DFT results

With rev-vdW-DF2 with HSE06 band edges, we obtain for the point defect Sc_Zn in GaInO₄Zn in R3m, rhombohedral (chemical potentials referenced to the elemental phases) (remark: not checked against measurements) an E_form (E_F at midgap) of -5.82 eV and a defect charge state q (E_F at midgap) of 1 e.
Calculations on the point defect Mgᵢ in cubic AlP (chemical potentials referenced to the elemental phases) with r2SCAN with HSE06 band edges (remark: a lower state may be missing; not checked against measurements) yield an E_form (E_F at midgap) of 0.98 eV and a defect charge state q (E_F at midgap) of 2 e.
With HSE06 hybrid DFT, we obtain for the point defect P_Se in orthorhombic GeSe (chemical potentials referenced to the elemental phases) (remark: not checked against measurements) an E_form (E_F at midgap) of 0.85 eV, a defect charge state q (E_F at midgap) of -1 e and a formation energy at the VBM for charge state -1 of 1.53 eV.
Calculations on the point defect Asᵢ in cubic O₃Sc₂ (chemical potentials referenced to the elemental phases) with rev-vdW-DF2 with HSE06 band edges (remark: a lower state may be missing; not checked against measurements) yield an E_form (E_F at midgap) of 4.66 eV and a defect charge state q (E_F at midgap) of 1 e.
Calculations on the point defect Sc_Al in CuAu-ordered AlAs₂Ga in P-4m2, tetragonal (ordered alloy, chemical potentials referenced to the elemental phases) with HSE06 hybrid DFT (remark: a hybrid suits this metal reservoir poorly; not checked against measurements) yield an E_form (E_F at midgap) of -0.32 eV, a defect charge state q (E_F at midgap) of 0.00 e and a formation energy at the VBM for charge state 0 of -0.32 eV.
Calculations on the point defect Cr_Si in c-Si (chemical potentials referenced to the elemental phases) with r2SCAN with HSE06 band edges (remark: not checked against measurements) yield an E_form (E_F at midgap) of 2.38 eV and a defect charge state q (E_F at midgap) of 0.00 e.
With rev-vdW-DF2 with HSE06 band edges, we obtain for the point defect Mo_Si in zircon-type HfO₄Si (chemical potentials referenced to the elemental phases) (remark: not checked against measurements) an E_form (E_F at midgap) of 5.65 eV and a defect charge state q (E_F at midgap) of 1 e.
With rev-vdW-DF2 with HSE06 band edges, we obtain for the point defect Cuᵢ in beta-MoSi₂ in P6₂22, hexagonal (chemical potentials referenced to the elemental phases) (remark: an unsure finite-size correction; a lower state may be missing; not checked against measurements) an E_form (E_F at midgap) of 4.14 eV and a defect charge state q (E_F at midgap) of 1 e.
With rev-vdW-DF2 with HSE06 band edges, we obtain for the point defect Mgᵢ in Al₃N₄Y in Cm, monoclinic (ordered alloy, chemical potentials referenced to the elemental phases) (remark: a lower state may be missing; not checked against measurements) an E_form (E_F at midgap) of 0.88 eV and a defect charge state q (E_F at midgap) of 2 e.
With r2SCAN with HSE06 band edges, we obtain for Na on C's site in 3C-SiC in F-43m (with the pure elements as reservoirs) (remark: not converged with the cell's size; not checked against measurements) an E_form (E_F at midgap) of 7.88 eV and a defect charge state q (E_F at midgap) of 2 e.
Calculations on C on B's site in BN in F-43m (with the pure elements as reservoirs) with HSE06 hybrid DFT (remark: not checked against measurements) yield an E_form (E_F at midgap) of 4.54 eV, a defect charge state q (E_F at midgap) of 1 e, a formation energy at the VBM for charge state +1 of 1.64 eV and a formation energy at the VBM for charge state -1 of 11.94 eV.
Calculations on the point defect Alᵢ in zinc-blende AsGa in F-43m, cubic (chemical potentials referenced to the elemental phases) with r2SCAN with HSE06 band edges (remark: a lower state may be missing; the guest may have taken a host atom's site; not checked against measurements) yield an E_form (E_F at midgap) of 2.29 eV and a defect charge state q (E_F at midgap) of 1 e.
Calculations on the point defect Ga_Si in CN₄Si₂ in Aea2, orthorhombic (chemical potentials referenced to the elemental phases) with rev-vdW-DF2 with HSE06 band edges (remark: not checked against measurements) yield an E_form (E_F at midgap) of 1.88 eV and a defect charge state q (E_F at midgap) of -1 e.
Calculations on Ta on B's site in Al7BN8 in Cm (an ordered alloy, with the pure elements as reservoirs) with HSE06 hybrid DFT (remark: a hybrid suits this metal reservoir poorly; not checked against measurements) yield an E_form (E_F at midgap) of -0.41 eV, a defect charge state q (E_F at midgap) of 2 e, a formation energy at the VBM for charge state +2 of -5.46 eV, a formation energy at the VBM for charge state +1 of -2.47 eV, a formation energy at the VBM for charge state 0 of 1.14 eV and a formation energy at the VBM for charge state -1 of 5.90 eV.
Calculations on the point defect Crᵢ in tetragonal perovskite BaO₃Ti (chemical potentials referenced to the elemental phases) with rev-vdW-DF2 with HSE06 band edges (remark: the perfect host is probably unstable at 0 K; a lower state may be missing; not checked against measurements) yield an E_form (E_F at midgap) of 0.96 eV and a defect charge state q (E_F at midgap) of 3 e.
Calculations on the point defect O_Ge in GeSi₃ in P-4m2, tetragonal (ordered alloy, chemical potentials referenced to the elemental phases) with rev-vdW-DF2 with HSE06 band edges (remark: not checked against measurements) yield an E_form (E_F at midgap) of -1.22 eV and a defect charge state q (E_F at midgap) of 0.00 e.